At the RPBE level, Si (P6_3/mmc) (hexagonal-diamond structure, in shear on (0001) along [2-1-10], other stresses relaxed) (remark: not checked against measurements) shows a shear strain (engineering) at peak stress of 24.5 %.